{"formula": "Ru(0001)-p(2×2)-O (θ = 1/4, hcp sites)", "case": "surface O atom (bonded to Ru, and to Si of the adsorbate; 0.9 Å above the adsorbate-free surface's top heavy atom) beside reacted SiBr4 (split into Br2Si (on O and Ru) and 2 × Br (on Ru)), coverage 0.99 × 10¹⁴ cm⁻²", "xc": "r²SCAN+rVV10", "remark": "other products may be lower", "bond length O-Ru [Å]": 2.05, "bond length O-Si (to the adsorbate) [Å]": 1.62}